{"compound": "bare TiN(100) versus amorphous SiO2 with 4.1 OH per nm²", "system": "initial uptake of MoCl5 after the inhibitor butylphosphonic acid (100 Pa; a full layer wherever it stays), precursor at 10 Pa", "method": "transition-state theory on rev-vdW-DF2//r2SCAN+rVV10 (no better than guessing on published processes)", "remark": "this method missed its lab check on sticking probabilities; first steps on ideal surfaces, not a film's selectivity; one patch of a glass that a learned potential made; the slab has a lower form; this approach missed its lab check on selectivity; uptake on SiO2 is rough; uptake on TiN(100) is rough", "log10 of the uptake rate ratio, TiN(100) versus SiO2, 250 °C": -53.0, "log10 of the uptake rate ratio, TiN(100) versus SiO2, 400 °C": -41.6, "log10 of the uptake rate ratio, TiN(100) versus SiO2, 550 °C": -34.3}